Simulation summary

[r2SCAN+D3(BJ)] Ti-Ag-In compound Ti12AgIn3 (space group P4/mmm): density of states within about 0.4 eV of the Fermi energy = 1.213 states/eV per atom
[HSEsol] V3Te2 (space group I4/mmm), neutral Te vacancy, 25-atom cell: density of states within about 0.4 eV of the Fermi energy = 0.533 states/eV per atom